First-principles data

RhAs [Pnma] / DFT (r2SCAN) / coherence length without defects in r2SCAN: 566 nm / London penetration depth without defects in r2SCAN: 75 nm / product of λ and the phonons' mean square energy: 131 meV² / logarithmic mean energy of the phonons that couple in r2SCAN: 15.3 meV
Pt2HfCaAs2 [P63/mmc] / DFT (r2SCAN) / coherence length without defects in r2SCAN: 697 nm / London penetration depth without defects: 70 nm / product of λ and the phonons' mean square energy in r2SCAN: 91 meV² / logarithmic mean energy of the phonons that couple in r2SCAN: 10.9 meV